Computed values

Q: What does DFT-r2SCAN give for Ge at the bcc Mo Σ17 (530)[001] symmetric tilt grain boundary (on a Mo site at a distance of 1.9 Å from the grain boundary plane, 1 solute atom per 0.87 nm² of boundary) (remark: this method missed its lab check)?
A: The segregation energy ΔE<sub>seg</sub> from a bulk Mo substitutional site (negative if bound) is -0.33 eV.